Computed values

In impurity at the Σ5 (210)[001] symmetric tilt grain boundary in face-centered cubic Ir, most stable site, one solute atom per 0.83 nm²
functional: r2SCAN meta-GGA
r$_{min}$(In–Ir) measured from the solute: 2.85 angstrom
net atomic charge of the In solute (Bader): 1.00 e
Voronoi cell volume of the In solute: 17.8 Å3